[r2SCAN+rVV10] Si40O40N18C10H14 model of amorphous SiOCN with 11 at.% hydrogen, reaction Si-N + H2S → Si-SH + H-N of one molecule with one Si-N bond, at one 1.74 Å bond picked for a low transition state, with the attacked Si bonded to 1 O, 1 N and 2 C, and the leaving N to 1 H and 2 Si at angles of 113° and 121° to the bond, in the product (remark: the glass is a bond-switching model; the attacked bond doesn't fully break): interatomic distance from the attacked Si center to the leaving-group N = 1.92 Å, separation between the Si under attack and the incoming molecule's S = 2.40 Å, distance d(S–H) between the molecule's S and the H being transferred = 2.39 Å, internuclear distance r from the migrating H to the leaving-group N = 1.03 Å
[r2SCAN+rVV10] a-Si4O5N2, reaction Si-N + HBr → Si-Br + H-N of one molecule with one Si-N bond, in the product, for one typical 1.73 Å Si–N bond, with the attacked Si bonded to 2 O and 2 N and the leaving N to 3 Si at 107° and 129° to the bond (remark: a learned potential made the glass; the attacked bond doesn't fully break): interatomic distance from the attacked Si center to the leaving-group N = 1.88 Å, separation between the Si under attack and the incoming molecule's Br = 2.48 Å, distance d(Br–H) between the molecule's Br and the H being transferred = 2.44 Å, internuclear distance r from the migrating H to the leaving-group N = 1.05 Å